Computed values

Compound & Case & Method & Remark & NQCC C_Q for ¹⁷O [MHz] \\
\hline
low-density amorphous InGaZnO4 (5.53 g/cm³) & O atom (bonded to 1 Ga and 2 Zn; 2.55 Å from the defect) at interstitial H (charge -1; as H on metal; nearest metals Zn at 1.6 Å, Zn at 2.0 Å, Zn at 2.6 Å, Ga at 3.1 Å and Ga at 3.2 Å) & LAK on r²SCAN geometries & such values missed their lab check; a learned potential made the glass; usually not the lowest form at this charge & 2.74 \\